compound	space group	functional	E_coh (AFQMC) [eV atom⁻¹]	fraction of the cohesive energy due to electron correlation [%]
Cu1 S1 Se1 Y1	P3m1, No. 156	AFQMC on cohesion (with the RPA's size correction)	4.954	35
chalcopyrite ZnSiAs2	I-42d, No. 122	AFQMC on cohesion (with the RPA's size correction)	3.27	51
ordered MgGeAs0.5P1.5	C2, No. 5	AFQMC on cohesion (with the RPA's size correction)	3.47	46.9
Ga1 O3 Si1	P-31m, No. 162	AFQMC on cohesion (with the RPA's size correction)	5.52	35
Al1 F6 K3	Fm-3m, No. 225	AFQMC on cohesion (with the RPA's size correction)	4.58	25.9
chalcopyrite CdSnP2	I-42d, No. 122	AFQMC on cohesion (with the RPA's size correction)	3.056	54
B1 Ba1 Na1 O3	C2/m, No. 12	AFQMC on cohesion (with the RPA's size correction)	5.642	30
As1 Li1 Sr1	Pnma, No. 62	AFQMC on cohesion (with the RPA's size correction)	3.24	39